DFT results

GaSb, (110) film, roughly 13 Å in thickness, outermost Sb sites occupied by P; GGA-PBE; mean nearest-neighbor separation: 2.554 angstrom; thickness between the outermost atoms: 10.72 angstrom; distance from a substituted site to the nearest host atom in the film: 2.381 angstrom
Rb2S3 (Cmc21), (100) surface, 11.0 Å film; PBE+D3(BJ) (remark: doubtful: it includes the strain energy of another functional's geometry); γ_surf: 0.35 J/m2